Q: What does r²SCAN give for PdBaAs (#194)?
A: The elastic shear modulus is 27 GPa and the E is 72 GPa.

Q: What does r2SCAN+rVV10 give for K5(CN2)2(NH2) (#56)?
A: The D_calc is 2.13 g/cm³, the formation energy with respect to competing phases is 12 meV per atom and the energy of cohesion is 4.05 eV atom⁻¹.

Task: estimate the GGA-PBEsol result for Mo6NbS8 (#1).
Answer: atomic volume 17.9 A^3/atom

Task: estimate the GGA-PBEsol result for Ti4Ge3 (#220).
Answer: magnetic moment per atom 0.00 μB/atom

Task: estimate the r2SCAN+rVV10 result for Nb7CuS16 (#13).
Answer: elastic shear modulus 32 GPa and E 78 GPa

Task: estimate the r²SCAN result for TaSc3N4 (#65).
Answer: elastic shear modulus 187 GPa and E 449 GPa

Q: What does r²SCAN give for orthorhombic TiSm2O5?
A: The elastic shear modulus is 65 GPa and the E is 170 GPa.

Task: estimate the the study of a defect in DD-RSH-CAM (with r2SCAN's lattice and size correction) result for H(i) in GaCdMgLiO4 (#7).
Answer: defect acceptor level above the VBM (DD-RSH-CAM) 5.29 eV, deepest defect level from the nearest band edge (DD-RSH-CAM) 0.31 eV, depth of the hydrogen interstitial donor level below the conduction band edge, from DD-RSH-CAM 0.31 eV and DD-RSH-CAM formation energy of H_i⁺ at the VBM referenced to H2 gas -3.46 eV

Q: What does r²SCAN give for TiCrO5 (#62)?
A: The magnetic moment per atom is 0.00 μB/atom.

Q: What does r²SCAN give for HgIr4La (#216) (spin-paired calculation)?
A: The atomic volume is 18.2 A^3/atom.

Q: What does r2SCAN+rVV10 give for cesium auride (#65)?
A: The formation energy per atom is -0.34 eV atom⁻¹.

Task: estimate the r²SCAN result for AlCoFe6 (#123).
Answer: formation energy per atom -0.14 eV atom⁻¹